{"formula": "Zr₃Sb", "sg": "Pm-3m, #221", "xc": "BEEF-vdW", "ΔEf [eV/atom]": -0.39}
{"formula": "PdRhIn2", "sg": "P4/mmm", "xc": "HISS", "theoretical VBM–CBM gap [eV]": 0.00}